- Mg2AsCl (R3m), +2.25% uniaxial deformation along [0001]: PET-OMAD-S+D3(BJ) (machine-learned potential) (remark: doubtful: it relaxed to a cell whose proportions differ from the given one's by over 8%) volume 24.6 Å³ per atom
- ordered In0.5Ga0.5S (P-6m2): AM05 (remark: doubtful: it includes the strain energy of another functional's geometry) formation energy -0.57 eV per atom